KRbSn2O3 [R-3m]
functional: SevenNet-0+D3(BJ) (machine-learned potential)
remark: doubtful: the cell and its end members may not have kept one structure
ΔH_mix relative to Rb2Sn2O3 (R-3m) and K2Sn2O3 (R-3m): 5.207 meV/atom